formula  space group  case  method  remark  transverse ordinary magnetoresistance Δρ/ρ0 (three-axis mean, B × mean free path = 100 T·nm) [%]  transverse ordinary magnetoresistance Δρ/ρ0 (three-axis mean, B × mean free path = 1000 T·nm) [%]  relative resistivity change from orbital motion in a longitudinal magnetic field, averaged over three axes at Bℓ = 100 T nm [%]  relative resistivity change from orbital motion in a longitudinal magnetic field, averaged over three axes at Bℓ = 1000 T nm [%]
NiPt2Ge  Fmmm  relaxed using the r2SCAN functional, a the shortest axis and c the longest  r2SCAN + Boltzmann transport with a constant mean free path  not checked against measurements  3.6  95  1.3  16
B20 CoSi  P2_13  r²SCAN geometry  PBEsol + Boltzmann transport with a constant mean free path  not checked against measurements  1.6  67  0.25  5.0
CdLi2Ge  Fm-3m  r²SCAN geometry  LAK + Boltzmann transport with a constant mean free path  not checked against measurements; the lattice has imaginary phonons at 295 K in one or more functionals  1.8  37  1.4  15
orthorhombic NiMo2B2  -  relaxed using the r2SCAN functional, a the shortest axis and c the longest  PBEsol + Boltzmann transport with a constant mean free path  not checked against measurements  2.6  64  1.3  24
β-brass (ZnCu)  Pm-3m  r²SCAN geometry  HSE06 + Boltzmann transport with a constant mean free path  not checked against measurements  0.80  14  0.12  5.6
LuNi4P2  P42/mnm  r2SCAN structure  LAK + Boltzmann transport with a constant mean free path  not checked against measurements  3.4  64  1.6  23
Ag2Sr3  R-3  r²SCAN geometry  HSE06 + Boltzmann transport with a constant mean free path  not checked against measurements  6.9  110  4.0  47
HfSiSe  P4/nmm  r²SCAN geometry  HSE06 + Boltzmann transport with a constant mean free path  not checked against measurements  5.3  160  3.4  41